Calculated properties

Within WC, KAuS (Cmcm) is found to have a computed band gap of 2.00 eV.
Within HSE06@PBE, O substituting for F in KNaGeF6 (F-43m) (4.17% O) is found to have a computed gap between filled and empty levels of 3.874 eV, a net spin moment of the cell of 1 μB and a largest spin moment on one atom of 0.523 μB.
Within PBEsol, Ni3Al4 (C2/m, No. 12) is found to have a volume of 14.0 Å³/atom.
Within PBE, theta-Al2O3(001) (16.5 Å thick film) is found to have an ionization energy of 6.55 eV.
Within PBE, the (001) surface of HfNbO4 (I41/a) (10.4 Å film) is found to have a mean distance to the nearest neighbour of 1.993 Å, a distance between the film's outermost nuclei of 10.04 Å and a shortest distance between two atoms of 1.927 Å.
Within PBEsol, a film with its surfaces parallel to the (100) planes of LaMnAs (thickness ≈ 8 Å, indices referred to the ordered cell, Y substituted for the outermost La) is found to have a net magnetic moment of 0.51 μB/atom.
Within PBEsol, In2AsSb (P3m1, No. 156) is found to have a volume of 31.4 Å³/atom.
Within PBEsol, NiAl3(11-20) (R-3m, No. 166) (7.0 Å thick film) is found to have a surface energy of 1.44 J/m2.
Within PBE, W2Si3Ge (Amm2, No. 38) is found to have a volume of 14.1 Å³/atom.
Cs2ClI (P4/mmm, No. 123) was studied in PBEsol, where its computed band gap equals 4.15 eV.
Within optB88-vdW, a sheet of HfSSe (C2/m) (3 layers) is found to have a hole mass (harmonic mean over directions) of 0.209 m_e.
Na3GdBr6 (R3) was studied in PBE, where its lattice constant a equals 7.462 Å and its lattice constant c equals 20.20 Å.